Simulation summary

r2SCAN meta-GGA predicts that Mg2SnSe4 [Pnma, No. 62] has a κ_ph,a (300 K, r2SCAN BTE) of 1.22 W/(m K), a lattice thermal conductivity along the b axis at room temperature (BTE, r2SCAN) of 1.88 W/(m K), a lattice thermal conductivity along [001] at room temperature obtained by solving the BTE with r2SCAN force constants of 2.39 W/(m K), a MFP below which phonons contribute 50% of κ_lat at room temperature (r²SCAN, BTE) of 32.1 nm, an isotopically pure average lattice thermal conductivity at room temperature (r2SCAN, BTE) of 1.86 W/(m K) and a four-phonon scattering fraction for heat-carrying modes at room temperature from the Boltzmann transport equation with r2SCAN of 6.4 %.
r2SCAN meta-GGA gives CdCN2 [R-3m, No. 166] a κ_ph,a (300 K, r2SCAN BTE) of 5.22 W/(m K), a lattice thermal conductivity along the b axis at room temperature (BTE, r2SCAN) of 5.22 W/(m K), a lattice thermal conductivity along [001] at room temperature obtained by solving the BTE with r2SCAN force constants of 8.66 W/(m K), a MFP below which phonons contribute 50% of κ_lat at room temperature (r²SCAN, BTE) of 24.4 nm, an isotopically pure average lattice thermal conductivity at room temperature (r2SCAN, BTE) of 6.42 W/(m K) and a four-phonon scattering fraction for heat-carrying modes at room temperature from the Boltzmann transport equation with r2SCAN of 24.8 %.
r2SCAN meta-GGA predicts that MgIn2N2 [R-3m, No. 166] has a κ_ph,a (300 K, r2SCAN BTE) of 9.87 W/(m K), a lattice thermal conductivity along the b axis at room temperature (BTE, r2SCAN) of 9.87 W/(m K), a lattice thermal conductivity along [001] at room temperature obtained by solving the BTE with r2SCAN force constants of 9.24 W/(m K), a MFP below which phonons contribute 50% of κ_lat at room temperature (r²SCAN, BTE) of 34.7 nm, an isotopically pure average lattice thermal conductivity at room temperature (r2SCAN, BTE) of 9.68 W/(m K) and a four-phonon scattering fraction for heat-carrying modes at room temperature from the Boltzmann transport equation with r2SCAN of 7.0 %.
r2SCAN meta-GGA predicts that AgCuCdSiS4 [I-4, No. 82] has a κ_ph,a (300 K, r2SCAN BTE) of 1.78 W/(m K), a lattice thermal conductivity along the b axis at room temperature (BTE, r2SCAN) of 1.78 W/(m K), a lattice thermal conductivity along [001] at room temperature obtained by solving the BTE with r2SCAN force constants of 1.28 W/(m K), a MFP below which phonons contribute 50% of κ_lat at room temperature (r²SCAN, BTE) of 55.7 nm, an isotopically pure average lattice thermal conductivity at room temperature (r2SCAN, BTE) of 1.63 W/(m K) and a four-phonon scattering fraction for heat-carrying modes at room temperature from the Boltzmann transport equation with r2SCAN of 22.8 %.
r2SCAN+rVV10 predicts that Sn2P2Se6 [P21/c, No. 14] has a κ_ph,a (300 K, r2SCAN BTE) of 0.59 W/(m K), a lattice thermal conductivity along the b axis at room temperature (BTE, r2SCAN) of 0.40 W/(m K), a lattice thermal conductivity along [001] at room temperature obtained by solving the BTE with r2SCAN force constants of 0.50 W/(m K), a MFP below which phonons contribute 50% of κ_lat at room temperature (r²SCAN, BTE) of 15.3 nm, an isotopically pure average lattice thermal conductivity at room temperature (r2SCAN, BTE) of 0.48 W/(m K) and a four-phonon scattering fraction for heat-carrying modes at room temperature from the Boltzmann transport equation with r2SCAN of 16.1 %.
r2SCAN+rVV10 predicts that Mg2PbSiAs4 [I-4, No. 82] has a κ_ph,a (300 K, r2SCAN BTE) of 8.76 W/(m K), a lattice thermal conductivity along the b axis at room temperature (BTE, r2SCAN) of 8.76 W/(m K), a lattice thermal conductivity along [001] at room temperature obtained by solving the BTE with r2SCAN force constants of 7.48 W/(m K), a MFP below which phonons contribute 50% of κ_lat at room temperature (r²SCAN, BTE) of 210.6 nm, an isotopically pure average lattice thermal conductivity at room temperature (r2SCAN, BTE) of 8.39 W/(m K) and a four-phonon scattering fraction for heat-carrying modes at room temperature from the Boltzmann transport equation with r2SCAN of 9.4 %.
r2SCAN meta-GGA gives CaSiO3 [Imma, No. 74] a κ_ph,a (300 K, r2SCAN BTE) of 12.03 W/(m K), a lattice thermal conductivity along the b axis at room temperature (BTE, r2SCAN) of 10.42 W/(m K), a lattice thermal conductivity along [001] at room temperature obtained by solving the BTE with r2SCAN force constants of 11.41 W/(m K), a MFP below which phonons contribute 50% of κ_lat at room temperature (r²SCAN, BTE) of 4.7 nm, an isotopically pure average lattice thermal conductivity at room temperature (r2SCAN, BTE) of 11.35 W/(m K) and a four-phonon scattering fraction for heat-carrying modes at room temperature from the Boltzmann transport equation with r2SCAN of 11.2 %. Experiment gives CaSiO3 (wollastonite, P-1) a thermal conductivity of 4.03 W/(m K) (polycrystal, 298 K, mineral aggregate, average over orientations) and a thermal conductivity of 2.6 W/(m K) (ceramic).
r2SCAN meta-GGA predicts that calcite-type GaBO3 [R-3c] has a κ_ph,a (300 K, r2SCAN BTE) of 16.91 W/(m K), a lattice thermal conductivity along the b axis at room temperature (BTE, r2SCAN) of 16.91 W/(m K), a lattice thermal conductivity along [001] at room temperature obtained by solving the BTE with r2SCAN force constants of 17.49 W/(m K), a MFP below which phonons contribute 50% of κ_lat at room temperature (r²SCAN, BTE) of 38.7 nm, an isotopically pure average lattice thermal conductivity at room temperature (r2SCAN, BTE) of 17.44 W/(m K) and a four-phonon scattering fraction for heat-carrying modes at room temperature from the Boltzmann transport equation with r2SCAN of 3.0 %.